Simulation summary

Si(111) with a single hydrogen atom chemisorbed on each first-layer silicon atom, etch step (*Si)3Si• + CF3I(g) → (*Si)3SiI + CF3(g) (the dangling bond taking I from CF3I), in-plane cell area of 1.15 nm² / r2SCAN+rVV10 / Si-I distance at the transition state (a bond that the reaction forms): 2.81 Å / iodine–carbon separation in the transition state for the bond that breaks: 2.35 angstrom